ordered SrSe₀.₅S₀.₅ (R3̄m) | AMSET without the carriers' screening of phonons (r2SCAN's bands fitted to HSE06's, with spin-orbit coupling) | AMSET-calculated electron mobility μe at 600 K 12 cm² V⁻¹ s⁻¹ | n-type PF_max at 600 K calculated with AMSET 8.1 μW/(cm K²) | Seebeck coefficient calculated with AMSET at 600 K and an electron concentration of 10¹⁹ cm⁻³ -382 μV/K | peak n-type ZT at 600 K with an assumed lattice thermal conductivity 0.34 | electron drift mobility along the second-best axis at T = 600 K from AMSET 12 cm² V⁻¹ s⁻¹ | intrinsic electron–polar-phonon scattering rate at 600 K 342.1 per ps